low quartz (silicon dioxide), fluorine-germanium pair (F_{O}–Ge_{Si}), charge 0, C1 symmetry, local vibrational mode: the only one, mainly a stretch of Si-F, in a phonon gap / RPBE at r2SCAN's lattice (remark: its lab check passed, but had no case like this) / wave number within the harmonic approximation 916 cm⁻¹
amorphous InGaZnO_x (In/Ga/Zn molar ratio 1/1/2), O vacancy holding two H (charge +1; as two H on metals; the missing O was bonded to 1 Ga and 2 Zn; nearest metals Ga at 1.9 Å, Zn at 2.0 Å, Zn at 2.2 Å, Zn at 3.2 Å and Ga at 3.3 Å) / HSE06 on r2SCAN geometries (remark: not checked against measurements; a learned potential made the glass; the structure isn't a minimum in HSE06; this form is never the stable one in HSE06) / root-mean-square width of the entire electron spin resonance spectrum arising from indium, gallium and hydrogen hyperfine interactions 15.8 mT / standard deviation of the complete electron paramagnetic resonance line shape from hyperfine coupling to all indium, gallium and hydrogen nuclei but the single largest contributor 4.9 mT / normalized participation ratio of the spin density (~160-atom cell) 0.050